Simulation summary

Compound & System & Method & Remark & Result \\
\hline
SiH(CH3)3* dissociation into SiH(CH3)2* and CH3* on Br-precovered Mo(110) (5.3 Br/nm²) & 1.12 nm² of surface per periodic cell & harmonic transition-state theory on r2SCAN+rVV10//rev-vdW-DF2 & the same calculation in rev-vdW-DF2 missed its lab check on clean surfaces' barriers; the layer rearranges into a higher form than its reference, and a lower one may exist; only an estimate, as no saddle converged; may be too fast, as any rise to the separated fragments isn't counted & log10(k_f/s⁻¹) at 200 °C 5.3; log10(k_f/s⁻¹) at 300 °C 6.3; log10(k_f/s⁻¹) at 400 °C 7.0 \\
SiH3Cl* → SiH3* + Cl* over Si-terminated NbSi2(10-12) in the presence of 7.8 CH3O per nm² & 1.53 nm² of surface per periodic cell & harmonic transition-state theory on optB88-vdW//rev-vdW-DF2 & the same calculation in rev-vdW-DF2 missed its lab check on clean surfaces' barriers; the surface itself rearranges; an adsorbed state may be short-lived; it may split as it lands; the saddle has no imaginary mode on a rigid slab; the layer rearranges into a higher form than its reference, and a lower one may exist; the barrier may be too low, as DFT didn't follow the whole path & log10(k_f/s⁻¹) at 200 °C -11.1; log10(k_f/s⁻¹) at 300 °C -7.5; log10(k_f/s⁻¹) at 400 °C -4.9 \\
interstitial H in amorphous In-Mg oxide (In:Mg = 5:1) & charge -1, as a hydroxyl whose O is bonded to In at 2.13 Å, In at 2.14 Å, In at 2.29 Å, with the next O 1.4 Å from H & r²SCAN & a learned potential made the glass; this method's wavenumbers just missed their lab check & harmonic wavenumber of the O–H stretching mode 2067 cm-1; O–H bond length 1.056 angstrom; Q_B(H) 0.63 e \\
acid hydrolysis of the Si–O bond in the low-k organosilicate cluster model Si(CH3)F2-OSiH3 by aqueous H3O⁺ & associative alternative to the lowest reaction path identified, at 1 M etchant with 3 more explicit waters & r2SCAN-D4/SMD//B3LYP-D4 & this method missed its lab check; probably too high, as the hydronium must stay beside the bond & maximum Gibbs energy rise from the reactants or any minimum to a later transition state at 25 °C 90.1 kJ mol⁻¹ \\
the gas-phase ligand exchange AlHCl2 + AlH3 → AlH2Cl + AlH2Cl & - & ωB97X-D3(BJ) & - & length of the first reactant's aluminum–chlorine bond undergoing reaction 2.08 angstrom; first-reactant Mayer bond order for the Al–Cl bond that undergoes reaction 1.23; Hirshfeld partial charge on the Al atom of the first reactant 0.54 e; bond distance d(Al–H) (reactant 2, reacting bond) 1.59 angstrom; Mayer bond index for the Al-H bond that reacts in the second reactant 0.95; Hirshfeld charge on Al in the second reactant 0.49 e \\
bixbyite O3Y2 & Zn(Y) center, charge 0, spin 1/2, on the Y site with 6 O at a mean 2.28 Å, about C1 symmetry, nucleus: O with 3 Y at 2.26 to 2.37 Å, with the most spin & HSE06 & a lower, rearranged state exists & PAW-sphere p spin population of the atom 0.664 electrons \\
(2,4-dimethylpentadienyl)(ethylcyclopentadienyl)ruthenium adsorbed on bare W(110) & adsorbed as the whole molecule, 0.88 per square nanometre & rev-vdW-DF2 & the same calculation in r2SCAN+rVV10 missed its lab check; partly dissociated, with a bond stretched by over 18% & adsorption energy E_ads (negative = exothermic) -3.97 eV \\
an extra La atom in amorphous SiO2 of low density & charge +1, mean over cells' lowest sites & r²SCAN & this method missed its lab check; the glass is a bond-switching model & shortest La–X distance (X = any atom) 2.11 angstrom \\